crystal & symmetry & functional & result \\
\hline
ZrRh3B & Pm-3m & DFT-r2SCAN & V/N 13.9 Å3/atom \\
AgCuSc2S4 & P3m1 & HSEsol & V/N 19.0 Å3/atom \\
BeSO$_4$ (anhydrous beryllium sulfate) & #7 & DD-r²SCANH & lowest direct band-to-band transition energy minus band gap in DD-r2SCANH 0.18 eV \\
CoV & #221 & DFT-r2SCAN & V/N 12.1 Å3/atom \\